Calculated properties

Within r2SCAN+rVV10, Rb4Pm3TmS8 in R-3m is found to have a heat of formation of -2.1 eV/atom.
LiAgTeCl6 in P-31c, #163 was studied in r2SCAN+rVV10, where its heat of formation equals -1.1 eV/atom.
Ba2CuMnAl2F14 in C2/c, #15 was studied in r2SCAN+U, where its heat of formation equals -3.6 eV/atom.
NiGaCrO4 in Imma, #74 was studied in r2SCAN+U, where its heat of formation equals -2.0 eV/atom.
Within r2SCAN+rVV10, TlPb2BrCl4 in C2/m, #12 is found to have a heat of formation of -1.3 eV/atom.
YIrH3 in Cmcm was studied in DFT-r2SCAN, where its heat of formation equals -0.7 eV/atom.
Within DFT-r2SCAN, Ba2SrPd4Sn3 in P-4m2, #115 is found to have a heat of formation of -0.7 eV/atom.
Within r2SCAN+rVV10, KAgS in Pnma is found to have a heat of formation of -0.8 eV/atom.
Within r2SCAN+rVV10, SrSbAs in Cm, #8 is found to have a heat of formation of -0.9 eV/atom.
Within DFT-r2SCAN, MgSeO4 in I-4 is found to have a heat of formation of -1.5 eV/atom. In the lab, MgSeO4 (phase not stated) shows a formation enthalpy of -1.673 eV/atom (298 K).
PrRu2B2 in Fddd, #70 was studied in DFT-r2SCAN, where its heat of formation equals -0.6 eV/atom.
CsNa2Cd2Cl7 in I4/mmm, #139 was studied in r2SCAN+rVV10, where its heat of formation equals -1.8 eV/atom.
TlBa2LaSe4 in P2/m was studied in r2SCAN+rVV10, where its heat of formation equals -2.0 eV/atom.
Within r2SCAN+U, Cs2CuAuF8 in Immm, #71 is found to have a heat of formation of -2.0 eV/atom.
CdBiSb in P1 was studied in r2SCAN+rVV10, where its heat of formation equals 0.1 eV/atom.
Ca2Zn4AlGe3 in P-4m2, #115 was studied in DFT-r2SCAN, where its heat of formation equals -0.4 eV/atom.
Within r2SCAN+rVV10, Ba2SnGeSe5 in Cmc2_1, #36 is found to have a heat of formation of -1.3 eV/atom.
Within DFT-r2SCAN, Ca2Os2Si2C in C2/m is found to have a heat of formation of -0.6 eV/atom.
Mg2Pt3Ge in R-3m was studied in DFT-r2SCAN, where its heat of formation equals -0.7 eV/atom.
Rb2Pu(PO4)2 in P-3, #147 was studied in DFT-r2SCAN, where its heat of formation equals -2.7 eV/atom.
Within DFT-r2SCAN, Zr2MoIr in Fm-3m, #225 is found to have a heat of formation of -0.6 eV/atom.
TlHgIrCl6 in P312 was studied in r2SCAN+rVV10, where its heat of formation equals -0.9 eV/atom.
Tl3ScSe3 in P2_1/m, #11 was studied in r2SCAN+rVV10, where its heat of formation equals -1.0 eV/atom.
Ca2GeN2 in Cmce, #64 was studied in DFT-r2SCAN, where its heat of formation equals -1.0 eV/atom.